Computed values

crystal, system, theory, remark, result
(3OH + H2O)/AlN(0001) with one adsorbate on each top-layer Al, "Cl atom (bonded to Zr; accepting an H bond from O; one of 4 alike) of intact adsorbed ZrCl4, θ = 1.00 nm⁻²", r²SCAN+rVV10, "the slab has an unscreened polarization field; the surface is metastable, as it has a lower form; partly dissociated, with a bond stretched by over 18%; a bond of the surface opens", chlorine–zirconium bond length 2.44 Å; H···A distance as acceptor A in O–H···A 2.54 Å; height h above the top non-H atom of the adsorbate-free slab 2.6 Å
hexagonal La2O3(0001) hydroxylated to 10.0 OH groups/nm², "Cl atom (in Cl3Zr; bonded to Zr) of the adsorbed product of the step O-H* + ZrCl4 → O-ZrCl3* + HCl, θ = 0.83 nm⁻²", r²SCAN+rVV10, "one of several forms of this termination; the surface is metastable, as it has a lower form; the product may have lower forms", chlorine–zirconium bond length 2.49 Å; height h above the top non-H atom of the adsorbate-free slab 2.7 Å